Computed values

Ta₄Nb₂Si₂C₇P [Cm, no. 8] (middle pair) was studied in PBEsol, where its electronic density of states near the Fermi level (within about 0.4 eV) equals 0.362 states/eV per atom.